Calculated properties

Mo2Pd10Cu3Ag [#38] by r2SCAN+SOC (remark: doubtful: it includes the strain energy of another functional's geometry) → enthalpy of mixing ΔH_mix from the I4/mmm end members MoPd5Ag2 and MoPd5Cu2 17.22 meV per atom